DFT results

r²SCAN+rVV10 run on orthorhombic FeC4O4 (Ibam) (remark: without LO-TO splitting) finished: highest Γ-point phonon frequency = 2174 cm^-1
r2SCAN run on Si2Ge3C (Imm2), -0.5% biaxial strain in the (001) plane (remark: without LO-TO splitting) finished: highest Γ-point phonon frequency = 655 cm^-1
PBEsol run on tetragonal MgAg2GeSe4 (I-42m) (remark: without LO-TO splitting) finished: highest Γ-point phonon frequency = 278 cm^-1
PBEsol run on monoclinic GaY2BP4 (Pm) (remark: without LO-TO splitting) finished: highest Γ-point phonon frequency = 723 cm^-1
r2SCAN run on rhombohedral Au6As2O6SeS (R3), same cell size and shape as Ag6As2O6SeS (remark: without LO-TO splitting) finished: highest Γ-point phonon frequency = 1077 cm^-1
MACE-MPA-0 (machine-learned potential) run on tetragonal sodium cadmium gallium oxide NaCd2GaO4 (I-42m) (remark: without LO-TO splitting) finished: highest Γ-point phonon frequency = 589 cm^-1
PBEsol run on B19 NbPt, under +5.4% shear between [010] and [001] (remark: without LO-TO splitting) finished: highest Γ-point phonon frequency = 214 cm^-1
PET-OMat-S (machine-learned potential) run on rhombohedral ZnAlAsS (R3m) (remark: without LO-TO splitting) finished: highest Γ-point phonon frequency = 394 cm^-1